Computed values

formula  system  theory  remark  ΔG of the reactant complex vs. separated reactants (25 °C) [kJ/mol]  ΔG‡(TS1) vs. separated reactants (Si–O formation, 25 °C) [kJ/mol]  G_rel of the 1st intermediate (adduct, T = 25 °C, referenced to separated reactants) [kJ/mol]  G(INT2, adduct) − G(separated reactants) at 25 °C [kJ/mol]  G_rel of the 3rd TS (H transfer, T = 25 °C, zero at separated reactants) [kJ/mol]  ΔG(INT3, adduct) vs. separated reactants at 25 °C [kJ/mol]
aqueous cleavage of the Si-N bond of Si(NH2)3-NHSiH3 (a cluster model of silicon nitride) by water (helped by acetic acid)  plus 3 explicit H2O, etchant conc. 1 M, proceeding associatively  LC-ωPBE-D3(BJ)/SMD//B3LYP-D4  this method missed its lab check  -5.2  20.4  -6.5  -11.1  3.0  -32.8